Simulation summary

crystal, system, theory, remark, result
the aqueous cleavage of the Si-Si bond of SiH2(NH2)-SiH3 (a cluster model of silicon-rich nitride) by water, "3 further explicit waters, in pure water, associative path", LC-ωPBE-D3(BJ)/SMD//B3LYP-D4, this method missed its lab check, "Gibbs energy of the reactant complex relative to the separated reactants (25 °C) 13.9 kJ/mol; Gibbs energy of the first transition state relative to the separated reactants (Si-O forms and 4 H transfers, 25 °C) 65.6 kJ/mol; Gibbs energy of the first intermediate relative to the separated reactants (adduct, 25 °C) -10.9 kJ/mol; Gibbs energy of the second transition state relative to the separated reactants (Si-Si breaks, 25 °C) 74.1 kJ/mol; Gibbs energy of the second intermediate relative to the separated reactants (with the bond broken and a new group on the center, 25 °C) 62.2 kJ/mol; Gibbs energy of the product complex relative to the separated reactants (25 °C) -99.2 kJ/mol"
"aqueous Sc(OH)2(H2O)-OSc(OH)2(H2O) + HCl reaction (Sc–O cleavage, Sc2O3 cluster model)", "3 extra explicit H2O, [preassociated etchant] = 1 M, via initial coordination of the entering group to the metal", PBE0-D3(BJ)/SMD//B3LYP-D4, "this method missed its lab check; includes the metal's uptake of water; the metal may hold too few waters; forms with a further bridge, which can be much lower, were left out", "Gibbs energy of the reactant complex relative to the separated reactants (25 °C) -104.7 kJ/mol; Gibbs energy of the second transition state relative to the separated reactants (Sc-O breaks, 25 °C) -69.0 kJ/mol"
wet-etch step hydrolysing the Ge-H bond of GeH(SiH3)2-H (SiGe cluster model) with water and assisting NH3, "direct mechanism with no adduct intermediate, 3 additional explicit waters, etchant concentration 1 mol/L", ωB97M-V/C-PCM//B3LYP-D4, this method missed its lab check, "Gibbs energy of the reactant complex relative to the separated reactants (25 °C) 36.2 kJ/mol; Gibbs energy of the transition state relative to the separated reactants (Ge-O forms, Ge-H breaks and H transfer, 25 °C) 150.6 kJ/mol; Gibbs energy of the product complex relative to the separated reactants (25 °C) 35.5 kJ/mol"
the aqueous cleavage of the Si-H bond of Si-H on the dimer of a nine-atom cage cut from Si(100) and capped with H (a cluster model of silicon) by OH⁻ with N(CH3)4⁺, "3 further explicit waters, etchant at 1 mol/L, its parts already together, associative path", LC-ωPBE-D3(BJ)/SMD//B3LYP-D4, this method missed its lab check, "Gibbs energy of the reactant complex relative to the separated reactants (25 °C) 20.1 kJ/mol; Gibbs energy of the first transition state relative to the separated reactants (Si-O forms, 25 °C) 50.4 kJ/mol; Gibbs energy of the intermediate relative to the separated reactants (adduct, 25 °C) 31.3 kJ/mol; Gibbs energy of the second transition state relative to the separated reactants (Si-H breaks and H transfer, 25 °C) 70.7 kJ/mol; Gibbs energy of the product complex relative to the separated reactants (25 °C) -59.1 kJ/mol"
"aqueous cleavage of the Si-Si bond of SiH(OH)-Si on an edge of a ten-atom silicon cage capped with H, as on a (100) face (a cluster model of silicon), by HF with H3O⁺", "explicit solvation by 3 extra waters, 1 molar etchant in preassociated form, associative channel", LC-ωPBE-D3(BJ)/SMD//B3LYP-D4, this method missed its lab check, "Gibbs energy of the reactant complex relative to the separated reactants (25 °C) 16.9 kJ/mol; Gibbs energy of the first transition state relative to the separated reactants (Si-F forms and H transfer, 25 °C) 79.4 kJ/mol; Gibbs energy of the intermediate relative to the separated reactants (adduct, 25 °C) 77.3 kJ/mol; Gibbs energy of the second transition state relative to the separated reactants (Si-Si breaks and 2 H transfers, 25 °C) 120.5 kJ/mol; Gibbs energy of the product complex relative to the separated reactants (25 °C) -57.4 kJ/mol"
aqueous oxidation of the Ge-H bond of Ge(SiH3)3-H (a SiGe cluster model) by peracetic acid with HF, "microsolvated by 3 additional waters, 1 M etchant with its components preassociated, oxidation in a single step", ωB97M-V/SMD//B3LYP-D4, this method missed its lab check, Gibbs energy of the reactant complex relative to the separated reactants (25 °C) 23.7 kJ/mol; Gibbs energy of the product complex relative to the separated reactants (25 °C) -332.4 kJ/mol
aqueous Si-N bond scission in Si(NHSiH3)(NH2)2-NH2 (a cluster representing silicon nitride) by H3PO4 in the presence of H3O⁺, "explicit solvation by 3 extra waters, 1 molar etchant in preassociated form, associative channel", PBE0-D3(BJ)/SMD//B3LYP-D4, this method missed its lab check, "Gibbs energy of the reactant complex relative to the separated reactants (25 °C) -48.5 kJ/mol; Gibbs energy of the first transition state relative to the separated reactants (Si-O forms, 25 °C) -27.4 kJ/mol; Gibbs energy of the first intermediate relative to the separated reactants (adduct, 25 °C) -99.4 kJ/mol; Gibbs energy of the second intermediate relative to the separated reactants (adduct, 25 °C) -100.2 kJ/mol; Gibbs energy of the second transition state relative to the separated reactants (Si-N breaks, 25 °C) -64.7 kJ/mol; Gibbs energy of the product complex relative to the separated reactants (25 °C) -161.8 kJ/mol"
Si–N bond cleavage by aqueous OH⁻ in the silicon nitride cluster model Si(NH2)2(OH)-NHSiH3, "associative pathway, 2 additional explicit waters, etchant concentration 1 mol/L", r²SCAN-D4/SMD//B3LYP-D4, this method missed its lab check, "Gibbs energy of the reactant complex relative to the separated reactants (25 °C) -9.9 kJ/mol; Gibbs energy of the first transition state relative to the separated reactants (Si-O forms and H transfer, 25 °C) 51.4 kJ/mol; Gibbs energy of the intermediate relative to the separated reactants (adduct, 25 °C) 15.1 kJ/mol; Gibbs energy of the second transition state relative to the separated reactants (Si-N breaks and 2 H transfers, 25 °C) 40.2 kJ/mol; Gibbs energy of the product complex relative to the separated reactants (25 °C) -36.5 kJ/mol"
Hf-N bond-breaking reaction in wet etching of an oxidized hafnium nitride surface (modeled as the cluster HfF3-NHHf(OH)3) by aqueous HF2⁻, "explicit solvation by 3 further H2O, 1 mol dm⁻³ etchant, mechanism in which the metal first coordinates the new ligand", LC-ωPBE-D3(BJ)/SMD//B3LYP-D4, "this method missed its lab check; includes the metal's uptake of water; the metal may hold too few waters; forms with a further bridge, which can be much lower, were left out", "Gibbs energy of the reactant complex relative to the separated reactants (25 °C) -168.8 kJ/mol; Gibbs energy of the first transition state relative to the separated reactants (Hf-F forms, 25 °C) -144.8 kJ/mol; Gibbs energy of the first intermediate relative to the separated reactants (with the bond whole and a new group other than water on the metal, 25 °C) -236.0 kJ/mol; Gibbs energy of the second transition state relative to the separated reactants (Hf-F forms and H transfer, 25 °C) -208.1 kJ/mol; Gibbs energy of the second intermediate relative to the separated reactants (with the bond whole and a new group other than water on the metal, 25 °C) -272.3 kJ/mol; Gibbs energy of the third transition state relative to the separated reactants (Hf-N breaks, 25 °C) -200.0 kJ/mol"
the aqueous cleavage of the Si-Si bond of Si(SiH3)3-SiH3 (a cluster model of silicon) by water (helped by NH3), "3 further explicit waters, etchant at 1 mol/L, associative path", ωB97M-V/SMD//B3LYP-D4, this method missed its lab check, "Gibbs energy of the reactant complex relative to the separated reactants (25 °C) 30.5 kJ/mol; Gibbs energy of the first transition state relative to the separated reactants (Si-O forms and H transfer, 25 °C) 86.1 kJ/mol; Gibbs energy of the first intermediate relative to the separated reactants (adduct, 25 °C) 77.1 kJ/mol; Gibbs energy of the second transition state relative to the separated reactants (Si-Si breaks, 25 °C) 110.5 kJ/mol; Gibbs energy of the second intermediate relative to the separated reactants (with the bond broken and a new group on the center, 25 °C) 97.2 kJ/mol; Gibbs energy of the product complex relative to the separated reactants (25 °C) -15.4 kJ/mol"
"the aqueous cleavage of the Si-Si bond of SiH-Si at a corner of a ten-atom cage cut from silicon and capped with H, as on a (111) face (a cluster model of silicon) by HF2⁻ with NH4⁺", "3 further explicit waters, etchant at 1 mol/L, its parts already together, associative path", ωB97M-V/C-PCM//B3LYP-D4, this method missed its lab check, "Gibbs energy of the reactant complex relative to the separated reactants (25 °C) 36.7 kJ/mol; Gibbs energy of the first transition state relative to the separated reactants (Si-F forms and 2 H transfers, 25 °C) 82.9 kJ/mol; Gibbs energy of the first intermediate relative to the separated reactants (adduct, 25 °C) 75.9 kJ/mol; Gibbs energy of the second intermediate relative to the separated reactants (with the bond broken and a new group on the center, 25 °C) 113.2 kJ/mol; Gibbs energy of the third transition state relative to the separated reactants (2 H transfers, 25 °C) 126.8 kJ/mol; Gibbs energy of the product complex relative to the separated reactants (25 °C) -32.7 kJ/mol"
Si–Si scission by HF(aq) in SiH3-SiH3 (Si cluster model), "associative pathway, 2 additional explicit waters, etchant concentration 1 mol/L", ωB97M-V/SMD//B3LYP-D4, this method missed its lab check, "Gibbs energy of the reactant complex relative to the separated reactants (25 °C) 29.1 kJ/mol; Gibbs energy of the first transition state relative to the separated reactants (Si-F forms and 2 H transfers, 25 °C) 114.3 kJ/mol; Gibbs energy of the intermediate relative to the separated reactants (adduct, 25 °C) 109.1 kJ/mol; Gibbs energy of the second transition state relative to the separated reactants (Si-Si breaks and H transfer, 25 °C) 114.6 kJ/mol; Gibbs energy of the product complex relative to the separated reactants (25 °C) -67.8 kJ/mol"